Formula	System	Theory	Remark	Fermi level, counted upwards from the conduction band minimum, at which the ion takes two electrons and parts into a neutral O vacancy and a distant ion (charge +1) [eV]
F on O's site in amorphous In-Zn oxide (In:Zn = 1:2)	at an O site originally bonded to Zn at 1.86 Å, Zn at 1.90 Å, Zn at 1.90 Å	DD-PBE0	a learned potential made the glass; not checked against measurements; one site in one model	0.15